Bi2RuFeO6 (R3), +2% biaxial strain in the (0001) plane
functional: PBEsol
degree of spin polarisation around E_F: 19.00 %
largest local magnetic moment (spin contribution): 3.610 Bohr magnetons
energy difference ΔE with respect to the unstrained lattice: 7.193 meV atom⁻¹
mean in-plane stress σ_∥ (positive = tensile): 4.961 GPa

rhombohedral Fe4MgNiO8 (R3m)
functional: PBE
degree of spin polarisation around E_F: -12.48 %
largest local magnetic moment (spin contribution): 3.853 Bohr magnetons

HfVO4 (I41md)
functional: PBEsol
degree of spin polarisation around E_F: 93.78 %
largest local magnetic moment (spin contribution): 0.990 Bohr magnetons

MnNiH4 (P4/mmm)
functional: vdW-DF2
remark: doubtful: a reported test of magnetic order or of stability may not show what is said of it
degree of spin polarisation around E_F: -58.17 %
largest local magnetic moment (spin contribution): 2.955 Bohr magnetons

cubic AgF6Rb2Ti (Fm-3m)
functional: PBEsol
degree of spin polarisation around E_F: 98.70 %
largest local magnetic moment (spin contribution): 0.881 Bohr magnetons

cubic KLaNbO6Ru (F-43m), +3% uniaxial deformation along [111]
functional: r2SCAN
remark: doubtful
degree of spin polarisation around E_F: -99.41 %

cubic VN (vanadium nitride) (Fm-3m), with the lattice vectors of NbN
functional: PBEsol
remark: doubtful
degree of spin polarisation around E_F: 20.78 %

rhombohedral Co4Mn2SbSi (R-3m)
functional: LDA
remark: doubtful
degree of spin polarisation around E_F: -26.95 %